DFT results

lithium and silicon co-doped AlN, rocksalt phase, at 2.08% and 4.17% of the cation sites, respectively (stress-free, one quasi-random Al45Si2LiN48 cell) was studied in r2SCAN+rVV10, where its effective coordination number of N equals 5.9 and its mean bond length of N equals 2.011 Å.

Within r2SCAN+rVV10, beryllium and zirconium co-doped zinc blende AlN, 12.5 at.% Be and 12.5 at.% Zr on the cation sublattice (stress-free, one quasi-random Al36Be6Zr6N48 cell) is found to have an effective coordination number of N of 3.9 and a mean bond length of N of 1.902 Å.

layered hexagonal GaN alloyed with Zn and Sn (8.33% and 8.33% of the cation sublattice, respectively), flat layers imposed (stress-free, one quasi-random Ga40Zn4Sn4N48 cell) was studied in r2SCAN+rVV10, where its effective coordination number of N equals 3.5 and its mean bond length of N equals 1.954 Å.

layered hexagonal AlN alloyed with Mg and Si (16.7% and 16.7% of the cation sublattice, respectively), flat layers imposed (clamped to the wurtzite phase's (0001) plane at +2% biaxial strain, one quasi-random Al32Mg8Si8N48 cell) was studied in r2SCAN+rVV10, where its effective coordination number of N equals 3.8 and its mean bond length of N equals 1.860 Å.

Within r2SCAN+rVV10, layered hexagonal (held flat) Al0.75Sc0.25N with Hf on 6.25% of the cation sites and compensating vacancies on 2.08% of the cation sites (clamped to the wurtzite phase's (0001) plane at 0% biaxial strain, one quasi-random Al32Sc12Hf3N48 cell) is found to have an effective coordination number of N of 3.6 and a mean bond length of N of 1.912 Å.

rock salt AlN with Mg on 25% of the cation sites and Sn on 25% of the cation sites (stress-free, one quasi-random Al24Mg12Sn12N48 cell) was studied in r2SCAN+rVV10, where its effective coordination number of N equals 5.7 and its mean bond length of N equals 2.115 Å.